At the TASK on r2SCAN geometries level, Si3Ge (P-4m2) with Mn on 2.08% of the Si sites (7.5×10²⁰ cm⁻³) (ordered alloy, periodic array of neutral dopants, site beside 2 Si and 2 Ge, at the undoped r2SCAN lattice, site symmetry mm2, no spin-orbit coupling) (remark: not checked against measurements; another form is close in energy, and other methods may prefer it; its carriers are neither clearly free nor bound; the valence band edge is ill-defined) shows a minority-channel Mn d-level centroid in the conduction band, E − E_VBM of 2.15 eV, a lowest energy of the minority-spin Mn d-like level lying in the conduction band, measured from the valence-band maximum of 1.56 eV, an E_top of the minority-spin Mn d conduction-band level − E_VBM of 3.22 eV, a filling fraction of the minority-spin Mn d level resonant with the conduction band of 0.0 % and a minority-spin Mn d conduction-band level weight on Mn of 39 %.
At the TASK on r2SCAN geometries level, Mn-doped Si (Fd-3m, 3.12 at.% substitutional Mn, 1.5×10²¹ cm⁻³) (periodically repeated neutral dopants, lattice constants fixed at the undoped r2SCAN values, no SOC) (remark: not checked against measurements; its carriers are neither clearly free nor bound; the valence band edge is ill-defined) shows a minority-channel Mn d-level centroid in the conduction band, E − E_VBM of 2.18 eV, a lowest energy of the minority-spin Mn d-like level lying in the conduction band, measured from the valence-band maximum of 1.05 eV, an E_top of the minority-spin Mn d conduction-band level − E_VBM of 3.90 eV, a filling fraction of the minority-spin Mn d level resonant with the conduction band of 0.0 % and a minority-spin Mn d conduction-band level weight on Mn of 52 %.
At the LAK on r2SCAN geometries level, Mn-doped 4H-SiC (P6₃mc, 3.0×10²¹ cm⁻³, 6.25% of C sites substituted) (neutral dopants in a periodic cell, on a hexagonal site adjacent to 4 Si, pure-host r2SCAN lattice, site symmetry m, spin-orbit coupling excluded) (remark: not checked against measurements; another form is close in energy, and other methods may prefer it) shows a minority-channel Mn d-level centroid in the conduction band, E − E_VBM of 4.23 eV, a lowest energy of the minority-spin Mn d-like level lying in the conduction band, measured from the valence-band maximum of 2.57 eV, an E_top of the minority-spin Mn d conduction-band level − E_VBM of 6.21 eV, a filling fraction of the minority-spin Mn d level resonant with the conduction band of 0.0 % and a minority-spin Mn d conduction-band level weight on Mn of 48 %.
At the LAK on r2SCAN geometries level, SiGe (F-43m) with Mn on 6.25% of the Si sites (1.5×10²¹ cm⁻³) (ordered alloy, periodic array of neutral dopants, at the undoped r2SCAN lattice, no spin-orbit coupling) (remark: not checked against measurements; its carriers are neither clearly free nor bound; the valence band edge is ill-defined) shows a minority-channel Mn d-level centroid in the conduction band, E − E_VBM of 1.94 eV, a lowest energy of the minority-spin Mn d-like level lying in the conduction band, measured from the valence-band maximum of 1.14 eV, an E_top of the minority-spin Mn d conduction-band level − E_VBM of 3.60 eV, a filling fraction of the minority-spin Mn d level resonant with the conduction band of 0.0 % and a minority-spin Mn d conduction-band level weight on Mn of 56 %.